{"formula": "S8SnTi2Zr", "sg": "C2/m", "xc": "PBE+D3(BJ)", "lattice constant a [Å]": 23.32, "lattice constant b [Å]": 3.520, "lattice constant c [Å]": 6.104, "density [g/cm³]": 3.846, "mean distance to the nearest neighbour [Å]": 2.489, "β of the conventional cell [°]": 104.3}
{"formula": "Ru (ruthenium metal)", "sg": "Fm-3m", "xc": "DFT-PBE", "density of states within about 0.2 eV of the Fermi level [states/eV per atom]": 1.056, "mean Fermi velocity [10⁵ m/s]": 6.914, "shear modulus (Hill average) [GPa]": 187.1, "Young's modulus (Hill average) [GPa]": 466.4, "elastic constant C11 [GPa]": 469.9, "elastic constant C12 [GPa]": 224.6, "experiment": "Ru (hcp, P63/mmc): shear modulus = 173 GPa (298 K, annealed), Young's modulus = 422 GPa"}
{"formula": "AuCoMg", "sg": "Amm2", "xc": "DFT-PBE", "energy of formation [eV per atom]": -0.04}
{"formula": "O6RuSr2Ti", "sg": "P4/mmm", "xc": "DFT-PBE", "density [g/cm³]": 5.702, "mean distance to the nearest neighbour [Å]": 2.120, "lattice constant a [Å]": 5.611, "lattice constant c [Å]": 3.886, "mean distance from the Ti site to its 6 nearest neighbours [Å]": 1.959}
{"formula": "Mg3S2Se5Zn4", "sg": "R3m", "case": "applied [1-100]–[0001] shear of +1.12%", "xc": "DFT-PBE", "mean distance to the nearest neighbour [Å]": 2.467, "shortest distance from Se to its first shell of neighbours [Å]": 2.478, "longest distance from Se to its first shell of neighbours [Å]": 2.597}
{"formula": "cubic cesium lead tribromide", "xc": "PET-OMAD-S+D3(BJ) (machine-learned potential)", "bulk modulus [GPa]": 24, "experiment": "CsPbBr3 (Pnma): bulk modulus = 15.5 GPa"}
{"formula": "Rh (rhodium metal)", "xc": "SevenNet-l3i5 (machine-learned potential)", "bulk modulus [GPa]": 269, "experiment": "bulk modulus = 269 GPa"}
{"formula": "Mg3O4Zn", "sg": "Pm-3m", "xc": "TPSS", "remark": "doubtful: it includes the strain energy of another functional's geometry", "energy relative to the R-3m structure [meV/atom]": -2.96}